{"compound": "Nb2Ta3", "space_group": "I4/mmm, #139", "system": "on the lattice of Nb2W3", "method": "PBEsol", "density of states N(E) averaged over approximately EF ± 0.2 eV [states/eV per atom]": 1.273}
{"compound": "Sn4S5SeTe2", "space_group": "Cm", "system": "+3% biaxial strain in the (010) plane", "method": "PBEsol", "V/N [A^3/atom]": 27}
{"compound": "Al2S3 (aluminum sulfide)", "space_group": "Cc, #9", "method": "PBE+D3(BJ)", "hole effective mass (harmonic mean over directions) [mₑ]": 1.439}
{"compound": "PbSi2Ge3", "space_group": "Cm, #8", "system": "+2.25% biaxial strain in the (100) plane, other dimensions held", "method": "PBE", "density of states N(E) averaged over approximately EF ± 0.4 eV [states/eV per atom]": 0.128, "energy relative to the unstrained structure [meV per atom]": 9.678, "direction-averaged in-plane stress σip (positive for tension) [GPa]": 2.576}
{"compound": "Hf2VSiO8", "space_group": "P-4m2, #115", "system": "at 1.5 GPa", "method": "PBE", "remark": "doubtful", "nearest-neighbor distance averaged over all atoms [Å]": 1.944}
{"compound": "CuNiTi2F11", "space_group": "C2/m, #12", "method": "PBE+U", "maximum local spin moment [μB]": 1.850}
{"compound": "Y3BiO4Se2", "space_group": "Amm2, #38", "method": "r2SCAN+rVV10", "V/N [A^3/atom]": 18}
{"compound": "Co4GeSi3", "space_group": "P21", "system": "+6.75% shear strain between [100] and [010]", "method": "PBEsol", "energy relative to the unstrained structure [meV per atom]": 18.60, "shear stress τ [GPa]": 8.029}